{"compound": "CH3NH2 adsorbed on the (10-11) facet of Ni2Al3 with Al as the terminating layer", "method": "rev-vdW-DF2", "nearest-neighbour N_ads–Al_surf distance [Å]": 2.07, "internal C-H bond length of the adsorbate [Å]": 1.10, "internal C-N bond length of the adsorbate [Å]": 1.49, "internal N-H bond length of the adsorbate [Å]": 1.03}